Calculated properties

compound; case; functional; remark; quadrupole coupling C_Q of ⁷¹Ga [MHz]; field-gradient asymmetry η
InGaZnO4 in the amorphous state; "Ga atom (with a share of the trapped electrons; neighbours O at 1.87, 1.89 and 1.96 Å; nearest metal In at 2.63 Å; 1.69 Å from the defect) at an O vacancy (charge 0; the missing O was bonded to 2 In and 1 Ga; nearest metals Ga at 1.7 Å, In at 1.9 Å, In at 2.7 Å, In at 3.5 Å and In at 3.6 Å)"; HSE06 on r²SCAN geometries; "such values missed their lab check; a learned potential made the glass"; 19.5; 0.29